| Formula | Symmetry | Method | Average hole effective mass [mₑ] |
|---|---|---|---|
| CuMnGaS3 | C2221 | r²SCAN+rVV10, without spin-orbit coupling, averaged at 300 K, over all directions | 2.06 |
| Ag2CdGeS4 | #31 | r²SCAN+rVV10, averaged at 300 K | 0.86 |